First-principles data

Crystal	Symmetry	System	Method	Remark	Result
Mg substituting for Si at the coincidence interface of tetragonal WSi2(110) with Ti-terminated TiN(111)	-	one solute atom per 0.71 nm², matched at 4:9 surface cells, rotated by 0.2°, TiN strained by 1.2% and 0.4%	DFT (r2SCAN)	not checked against measurements; an idealized interface, with no sites tried inside the TiN; the conductor would break within itself first	solute energy on the TiN fracture surface minus that on a substitutional site in bulk WSi<sub>2</sub> -0.06 eV
added nitrogen atom in amorphous Ta<sub>50</sub>C<sub>25</sub>N<sub>25</sub>	-	single cell, most stable site, neighbours Ta 2.10, 2.14, 2.15, 2.19, 2.25 Å, no ZPE	RPBE on rescaled r²SCAN geometries	not checked against measurements; a learned potential made the glass	ΔE<sub>sol</sub> per atom from N<sub>2</sub>(g) at the lowest-energy site -1.27 eV
Ir(111), with a quarter layer of O in fcc hollows (2×2)	-	surface Ir atom (bonded to 9 Ir, and to I of the adsorbate; 1.2 Å below the adsorbate-free surface's top heavy atom; one of 3 alike) beside intact adsorbed TiI4, coverage 0.98 per nm²	RPBE ΔSCF on r²SCAN+rVV10 geometries	its lab check passed, but had no case like this; at best metastable, as a reacted form is lower; a bond of the surface opens	Ir 4f7/2 binding energy (referenced to the Fermi level, calibrated to one measured line) 60.28 eV; E<sub>B</sub>(Ir 4f7/2) − E<sub>B</sub>(substrate Ir 4f7/2) -0.53 eV
In at a Σ17(530)[001] STGB of bcc Mo	-	solute swapped for a Mo atom 3.0 Å from the plane of the boundary, one per 0.87 nm² of boundary area	DFT (r2SCAN)	this method missed its lab check	impurity segregation energy with respect to the substitutional position in bulk Mo (negative = attractive) -0.66 eV
α-cristobalite SiO<sub>2</sub>(101) surface with a coverage of 4.9 Cl/nm²	-	etch step (*O)2SiCl2 + HF(g) → (*O)SiCl2F + *OH (HF breaking the Si-O back bond; once the site has reacted with 1 HCl), computational cell spanning 1.63 nm² in the surface plane	HSE06-D3(BJ)//r²SCAN+rVV10	-	calculated band gap of the thin slab before the reaction step, including surface states 7.39 eV; highest occupied level of the slab relative to the vacuum level before reaction -8.96 eV; vacuum-aligned LUMO level of the starting slab -1.57 eV; calculated electronic band gap of the thin slab in the transition structure, with surface states included 7.34 eV; calculated electronic band gap of the product-adsorbed thin slab, with surface states included 7.38 eV
TiN	Fm-3m	close-packed A-type ledge, whose riser is a square microfacet, on the (111) face (titanium termination), unreconstructed single-height step, (112) vicinal with 6.9 Å terraces, PBEsol 2nd-most-stable edge at midpoint μ, minimum coordination 3 at Ti, surplus of 0.33 N atoms per period over bulk plus terraces	RPBE on rescaled PBEsol geometries	such dipoles came out smaller than the few measured ones	electric dipole moment of one repeat length of step (positive for work function change ΔΦ < 0) 0.450 D
bixbyite Y<sub>2</sub>O<sub>3</sub>	-	F incorporated on the O sublattice (F<sub>O</sub>), total magnetic moment 1 μB for q = 0 and 0 μB for q = -1, metastable configuration at q = -1	hybrid DFT (HSE06)	-	mass-weighted lattice relaxation ΔQ between the 0 and -1 charge states 2.15 amu^½ Å; maximum atomic displacement between charge states 0 and -1 0.13 angstrom
near-interfacial (V_O + NH) defect in a-SiO<sub>2</sub>/a-InGaZnO<sub>4</sub> heterostructure model 2	-	distance from interface 1 into the amorphous InGaZnO<sub>4</sub>: 2.3 Å	hybrid DFT (HSE06)	one site in one model; the passivant doesn't stay bonded at the defect; the defect moves or rebonds away from this site	total spin magnetisation in charge state +6 0.00 μB
diamond-cubic Ge	Fd-3m	vacancy of Ge next to interstitial Li, net spin 1 μB at charge -2 and 0 μB at charge -3	DFT (r2SCAN)	less sure for a partly filled level; depends on the cell's size; such energies were too low in their lab check	E<sub>opt</sub> (vertical), electron photoionization to the conduction band from charge -3 0.10 eV; classical (Franck-Condon) emission energy for radiative hole capture at charge -3 0.35 eV; vertical photoionization energy for hole emission from charge state -2 0.42 eV
hydroxylated rutile SnO<sub>2</sub> (110) surface with terminal and bridging OH densities of 4.7 and 4.7 nm⁻² respectively	-	reaction O-H* + O-GaEt2* → (O)2GaEt* + C2H6 (later ligand exchange; following O-H* + GaEt3 → O-GaEt2* + C2H6; the grafted Ga is bonded to one O and one OH of the surface), cell cross-section 1.29 nm² parallel to the surface	transition-state theory on r²SCAN+rVV10	this method missed its lab check on barriers; a lower path may exist; other bonds change too; sensitive to the slab's thickness	log₁₀ of the first-order rate constant for barrier crossing at 100 °C, in s⁻¹ -2.9; log₁₀ of the first-order rate constant for barrier crossing at 200 °C, in s⁻¹ 0.3; log₁₀ of the first-order rate constant for barrier crossing at 300 °C, in s⁻¹ 2.3; log₁₀ of the first-order rate constant for barrier crossing at 400 °C, in s⁻¹ 3.8
amorphous InZnO_x (In/Zn = 1/1)	-	O atom (neighbours In at 2.04 Å (which has 5 O), In at 2.12 Å (5 O), In at 2.27 Å (6 O); 3.03 Å from the defect) at an O vacancy (charge +2; the missing O was bonded to 4 In; nearest metals In at 2.6 Å, In at 2.7 Å, In at 2.7 Å, In at 2.8 Å and Zn at 3.4 Å)	HSE06 ΔSCF on r²SCAN geometries	not checked against measurements; a learned potential made the glass; includes a lasting rearrangement of the glass; without the cell's charged background, about 0.2 eV higher per unit of positive charge	O 1s BE shift vs. mean O BE of the defect-free film 0.27 eV
ferroelectric TaLiO<sub>3</sub>	R3c	interstitial Ag (Ag<sub>i</sub>)	DFT (r2SCAN)	the guest may have taken a host atom's site	Ag–O nearest-neighbour bond length for charge +5 2.01 angstrom; Ag–O nearest-neighbour bond length for charge +4 2.03 angstrom; Ag–O nearest-neighbour bond length for charge +3 2.13 angstrom; Ag–O nearest-neighbour bond length for charge +2 2.12 angstrom; Ag–O nearest-neighbour bond length for charge +1 2.18 angstrom
reaction Ni(CH2CHCH2)(Cp)* → Ni(CH2CHCH2)* + (Cp)* on Si-terminated NiSi2(111) precovered with 15.6 Ni per nm²	-	1.15 nm² of surface per periodic cell	optB88-vdW//rev-vdW-DF2	the same calculation in rev-vdW-DF2 missed its lab check on clean surfaces' barriers; close to its periodic image, so may depend on the cell's size; it binds differently on the clean surface; the clean surface's value is doubtful	change in apparent activation energy relative to the clean surface, both measured from the gas phase -0.79 eV
diamond (Fd-3m) with Ga on 1.56% of the C sites (2.8×10²¹ cm⁻³)	-	periodic array of neutral dopants, at the undoped r2SCAN lattice, no spin-orbit coupling	LAK on r²SCAN geometries	not checked against measurements; its carriers are neither clearly free nor bound	doping-induced shift of the lowest level of the split conduction band edge (minority spin) 0.059 eV; minority-spin spectral weight of the lowest CBM sublevel 56 %; doping-induced shift of the second-lowest level of the split conduction band edge (minority spin) 0.119 eV; host CBM character of the second-lowest CBM-derived minority-spin level 36 %
zincblende BAs	-	C-Be pair (C<sub>As</sub>–Be<sub>B</sub>), lowest-energy configuration for each charge state	hybrid DFT (HSE06)	not checked against measurements	(0/-1) charge transition level above the VBM at -1.5% hydrostatic volume change 0.100 eV; (0/-1) charge transition level above the VBM at +1.5% hydrostatic volume change 0.122 eV; thermodynamic transition level 0/-1 above the valence band edge for -2% biaxial strain on (001), in the most stable defect orientation 0.024 eV; ε(0/-1) − E<sub>VBM</sub> for the lowest-energy orientation under [110] uniaxial stress at -1% strain 0.059 eV; ε(0/-1) − E<sub>VBM</sub> for the lowest-energy orientation under [110] uniaxial stress at +1% strain 0.081 eV
gas-phase dissociative ionization e⁻ + SbCl3(NHMe2) → SbCl2(NHMe2)⁺ + Cl + 2 e⁻	-	-	PBE0-D3(BJ)//ωB97X-D3(BJ)	not checked against measurements	reaction threshold energy from thermochemistry at 0 K 9.59 eV
product complex of the gas-phase ligand exchange Rh(acac)(cod) + AlH(CH3)2 → RhH(cod) + Al(acac)(CH3)2	-	singlet; acac: acetylacetonate, cod: 1,5-cyclooctadiene	ωB97M-V//ωB97X-D3(BJ)	not checked against measurements	H<sub>rel</sub> (298 K, separated reactants as zero) -221.0 kJ/mol
amorphous InGaO_x (In/Ga = 3/1)	-	O atom (bonded to 2 In and 1 Ga; 3.64 Å from the defect) at an O vacancy (charge +2; the missing O was bonded to 2 In and 1 Ga; nearest metals Ga at 2.1 Å, In at 2.5 Å, In at 2.7 Å, In at 3.1 Å and In at 3.2 Å)	DFT (r2SCAN)	such values missed their lab check; a learned potential made the glass	¹⁷O C_Q 5.94 MHz; electric field gradient asymmetry parameter 0.52
Mo<sub>2</sub>C	Pbcn	vacancy-mediated migration of Hf, replacing molybdenum, paired with a molybdenum vacancy, with a < c < b	optB86b-vdW on r²SCAN geometries	not checked against measurements	solute–vacancy binding enthalpy at 0 K (positive when the pair is bound) 0.04 eV
Al(CH3CH(CH2)CH3)2(Me-amd) adsorbed on Al-terminated Ni2Al3(10-11)	-	Me-amd: N,N'-dimethylacetamidinate	detailed balance with unit sticking on rev-vdW-DF2	this method missed its lab check on binding energies	log10(k<sub>d</sub>/s⁻¹) for desorption at 200 °C -2.7; log10(k<sub>d</sub>/s⁻¹) for desorption at 300 °C 1.6; log10(k<sub>d</sub>/s⁻¹) for desorption at 400 °C 4.6
AlN(0001):NH<sub>2</sub>(0.75 ML)+NH<sub>3</sub>(0.25 ML) on top Al atoms	-	recoil ejection of Al(NH2) from the surface, 13.92 eV recoil of Al(NH<sub>2</sub>) as a whole along the outward surface normal, 3 Al-N bonds to the surface, Al 2.42 Å below the highest atom, 1.00 nm² cell, 0 K, single trajectory, departing fragment = kicked atoms plus any ligands still attached, minus any atoms that broke away	r²SCAN molecular dynamics	may be off, as the trajectory didn't conserve energy well	rise of the leaving fragment at t = 104.88 fs 3.52 angstrom; rise of the leaving fragment at t = 158.88 fs 4.00 angstrom; rise of the leaving fragment at t = 205.38 fs 4.50 angstrom; rise of the leaving fragment at t = 238.38 fs 5.00 angstrom; rise of the leaving fragment at t = 278.69 fs 5.51 angstrom; rise of the leaving fragment at t = 327.78 fs 6.02 angstrom
α-Al2O3	R-3c	Se on O's site, charge +1, spin 1/2, about C2 symmetry, nucleus: Al with 5 O at 1.76 to 2.12 Å and 1 Se at 2.33 Å, 2.33 Å from the atom with the most spin, mean of 2 alike	hybrid DFT (HSE06)	this charge is never the stable one; the isotropic part lacks core polarization	²⁷Al isotropic hyperfine coupling constant 9.63 MHz; b(²⁷Al) = (A<sub>∥</sub> − A<sub>iso</sub>)/2 3.48 MHz
step 1,3-cyclohexadiene* → cyclo[CH<sub>2</sub>CHCHCHCHCH]* + H* on Rh(111) bearing a precoverage of 7.9 CO per nm²	-	1.01 nm² cell, chd: 1,3-cyclohexadiene	r²SCAN+rVV10//rev-vdW-DF2	the same calculation in rev-vdW-DF2 missed its lab check on clean surfaces' barriers; the slab's lower magnetic state isn't used; the clean surface's value is doubtful	change in apparent activation energy relative to the clean surface, both measured from the gas phase 0.44 eV
antipolar orthorhombic (Pbca) Hf0.5Zr0.5O2 with C on 1.56% of the anion sites and compensating vacancies on 1.56% of the O sites	-	stress-free, one quasi-random Hf16Zr16CO62 cell	HSE06 on r²SCAN+rVV10 geometries	not checked against measurements	shift of the highest occupied level from its position in the polar Pca2_1 phase, using anion alignment 0.17 eV; conduction band minimum relative to that of the polar Pca21 phase (aligned at the anions) -0.13 eV